Simulation summary

- LaPtAs (space group No. 194): HSE06 calculated band gap 0.00 eV
- Ba$_6$Au$_2$N (space group No. 14): r²SCAN μ_0M_s 0.018 T, degree of spin polarisation at the Fermi energy 8 %
- La$_3$Au$_2$Sn$_4$ (space group No. 12): r²SCAN lanthanum 5d occupation number per atom 2.1, E$_F$-referenced center of mass of the occupied La 5d partial DOS -2.22 eV, lanthanum 4f occupation number per atom 0.1, E$_F$-referenced center of mass of the occupied La 4f partial DOS -1.75 eV, gold 5d occupation number per atom 9.6, E$_F$-referenced center of mass of the occupied Au 5d partial DOS -5.01 eV
- AgSn$_3$Se$_6$ (space group No. 146): r²SCAN+rVV10 calculated band gap including spin-orbit coupling 0.00 eV